## free-standing (112) slab of tetragonal (P42/nmc) Hf0.5Zr0.5O2 with 8 cation layers, indexed on a 3.6 × 3.6 × 5.2 Å cell, Hf and Zr in alternate planes, with 1 NH3 taken up on each face per 37 Å² cell
r2SCAN+rVV10 results
remark: not checked against measurements; it may have no barrier to the lower form; only metastable
surface stress along the cell's 5.06 Å edge (positive if tensile): -1.94 N/m
surface stress perpendicular to the cell's 5.06 Å edge (positive if tensile): 2.77 N/m
magnitude of the shear surface stress along the cell's 5.06 Å edge: 0.99 N/m